First-principles data

With VASP (PBEsol with hybrid band edges), we obtain for SnO, doped with 10^17.5 cm⁻³ K, grown at 400 °C with anion share 1 (remark: in holes, at the solubility limit) a log10 doping limit (cm⁻³) of 17.16.
Calculations on aluminum-doped 4H-SiC with a doping concentration of 10^20.2 cm⁻³, grown at 2200 °C and anion share 1 with our DFT code (r2SCAN) (remark: in holes, at the solubility limit) yield a log10 doping limit (cm⁻³) of 20.65.
Calculations on GaAs with 50% GaP, doped with 10^18.55 cm⁻³ Be, grown at 800 °C with anion share 0.57 and 10^−1 bar of hydrogen, annealed at 550 °C with our DFT code (r2SCAN) (remark: in holes, at the solubility limit) yield a log10 doping limit (cm⁻³) of 20.32.
Calculations on CdTe containing 10^18.3 Li atoms/cm³, grown at 1000 °C and anion richness 0 (0 = anion-poor, 1 = anion-rich) with our DFT code (r2SCAN) (remark: in holes, at the solubility limit) yield a log10 doping limit (cm⁻³) of 18.30.
With VASP (PBEsol with hybrid band edges), we obtain for 825 °C-grown Ge with 10^20.12/cm³ Ga doping (remark: in holes, at the solubility limit) a log10 doping limit (cm⁻³) of 20.61.
With HSE (25% exact exchange, 33% in cubic BN) defect energies in mass action, we obtain for BP containing 10^17.4 Be atoms/cm³, grown at 1100 °C and anion richness 1 (0 = anion-poor, 1 = anion-rich) (remark: in holes, at the solubility limit) a log10 doping limit (cm⁻³) of 17.77.
With VASP (PBEsol with hybrid band edges), we obtain for GaAs–40% GaP solid solution with 10^17.9 cm⁻³ Be doping, grown at 1000 °C (anion share 0.7) (remark: in holes, at the solubility limit) a log10 doping limit (cm⁻³) of 19.88.
With VASP (PBEsol with hybrid band edges), we obtain for MoSe2 with 50% MoTe2, doped with 10^20.2 cm⁻³ Nb, grown at 675 °C with anion share 0.6 and 10^−0.5 bar of hydrogen, annealed at 650 °C (remark: in holes, at the solubility limit) a log10 doping limit (cm⁻³) of 20.90.
Calculations on SnSe containing 10^18.68 Li atoms/cm³, grown at 340 °C and anion richness 1 (0 = anion-poor, 1 = anion-rich) with our DFT code (r2SCAN) (remark: in holes, at the solubility limit) yield a log10 doping limit (cm⁻³) of 19.73.
Calculations on Si with 39% Ge, doped with 10^19.33 cm⁻³ Ga, grown at 900 °C with VASP (PBEsol) (remark: in holes, at the solubility limit) yield a log10 doping limit (cm⁻³) of 20.56.
With VASP (PBEsol with hybrid band edges), we obtain for GaAs containing 10^20.6 Be atoms/cm³, grown at 1000 °C and anion richness 0.67 (0 = anion-poor, 1 = anion-rich) (remark: in holes, at the solubility limit) a log10 doping limit (cm⁻³) of 20.36.
Calculations on 4H-SiC:Al,Ge ([Al] = 10^20.5 cm⁻³, [Ge] = 10^19.8 cm⁻³, growth temperature 2200 °C, anion share 1) with VASP (PBEsol) (remark: in holes, at the solubility limit) yield a log10 doping limit (cm⁻³) of 20.70.
Calculations on ZnTe containing 10^19.1 P atoms/cm³, grown at 1000 °C and anion richness 0.27 (0 = anion-poor, 1 = anion-rich) with HSE (33% exact exchange) defect energies in mass action (remark: in holes, at the solubility limit) yield a log10 doping limit (cm⁻³) of 19.58.
With VASP (PBEsol with hybrid band edges), we obtain for WSe2 containing 10^20.65 Ta atoms/cm³, grown at 1000 °C and anion richness 0.6 (0 = anion-poor, 1 = anion-rich) (remark: in holes, at the solubility limit) a log10 doping limit (cm⁻³) of 20.76.
Calculations on MoTe2, doped with 10^19.3 cm⁻³ Nb, grown at 800 °C with anion share 0.3 with our DFT code (r2SCAN) (remark: in holes, at the solubility limit) yield a log10 doping limit (cm⁻³) of 21.07.
Calculations on MoS2 containing 10^20.3 Nb atoms/cm³, grown at 700 °C and anion richness 0.7 (0 = anion-poor, 1 = anion-rich) with HSE06 defect energies with mass action (remark: in holes, at the solubility limit) yield a log10 doping limit (cm⁻³) of 19.77.
Calculations on WS2, doped with 10^20.3 cm⁻³ Nb, grown at 1100 °C with anion share 0.76 with our DFT code (r2SCAN) (remark: in holes, at the solubility limit) yield a log10 doping limit (cm⁻³) of 20.84.
With our DFT code (r2SCAN), we obtain for 900 °C-grown Ge with 10^19.9/cm³ Ga doping and 10^20.7/cm³ Sn co-doping (remark: in holes, at the solubility limit) a log10 doping limit (cm⁻³) of 20.95.
With HSE06 defect energies in mass action, we obtain for aluminum-doped 4H-SiC with a doping concentration of 10^20.4 cm⁻³, annealed at 1200 °C after growth at 2200 °C, an anion share of 1 and a hydrogen pressure of 10^−1 bar (remark: hydrogen from H2 or its compound with the anion, whichever gives it the lower chemical potential; in holes, at the solubility limit) a log10 doping limit (cm⁻³) of 19.38.
Calculations on GaAs incorporating 25% AlAs and 10^18.35 beryllium atoms per cm³, grown at 400 °C with anion share 1 under a hydrogen pressure of 10^−1 bar and subsequently heat-treated at 400 °C with VASP (PBEsol) (remark: in holes, at the solubility limit) yield a log10 doping limit (cm⁻³) of 19.62.
Calculations on GaAs doped to 10^16.1 cm⁻³ with zinc, grown at 750 °C in 10^−1 bar of hydrogen with the anion chemical potential a fraction 0.2 of the way from the anion-poor to the anion-rich limit, and subsequently annealed at 400 °C with VASP (PBEsol) (remark: in holes, at the solubility limit) yield a log10 doping limit (cm⁻³) of 20.25.
Calculations on Si, doped with 10^18.8 cm⁻³ B, grown at 950 °C with 10^−2.5 bar of hydrogen with our DFT code (r2SCAN) (remark: in holes, at the solubility limit) yield a log10 doping limit (cm⁻³) of 19.73.
With HSE (33% exact exchange) defect energies in mass action, we obtain for ZnTe containing 10^18.8 P atoms/cm³, grown at 1000 °C and anion richness 0.3 (0 = anion-poor, 1 = anion-rich) (remark: in holes, at the solubility limit) a log10 doping limit (cm⁻³) of 19.55.
With VASP (PBEsol with hybrid band edges), we obtain for AlSb incorporating 10% GaSb and 10^19.33 germanium atoms per cm³, grown at 700 °C with anion share 0 under a hydrogen pressure of 10^−3 bar and subsequently heat-treated at 350 °C (remark: in holes, at the solubility limit) a log10 doping limit (cm⁻³) of 19.24.